Calculated properties

MACE-MPA-0 (machine-learned potential) run on Ba₂In₃GaO₈ (space group R3̄m) finished: K_0 = 99 GPa